DFT results

DD-PBE0 on HSE06 geometries run on hexagonal BN, antisite nitrogen on the boron sublattice, at the measured lattice, charge +1, spin 1/2, about D3h symmetry, nucleus: N with 3 N at 1.38 Å, part of the defect and with the most spin finished: a_iso(¹⁴N) = 39.2 MHz, axial part b of the ¹⁴N hyperfine interaction (A∥ = a_iso + 2b) = 32.9 MHz, ¹⁴N quadrupole coupling constant e²qQ/h = -5.87 MHz, net unpaired spin inside the atomic Voronoi polyhedron = 0.474 electrons
PBEsol on HSE06 geometries run on Ga1 N1, substitutional lithium impurity at the gallium site adjacent to a substitutional sulfur impurity at the nitrogen site, charge 0, spin 1/2, about Cs symmetry, nucleus: N with 4 Ga at 1.94 to 1.96 Å, 3.0 Å from the atom with the most spin, mean of 2 alike finished: a_iso(¹⁴N) = 2.35 MHz, axial part b of the ¹⁴N hyperfine interaction (A∥ = a_iso + 2b) = 2.64 MHz, ¹⁴N quadrupole coupling constant e²qQ/h = 0.18 MHz, net unpaired spin inside the atomic Voronoi polyhedron = 0.050 electrons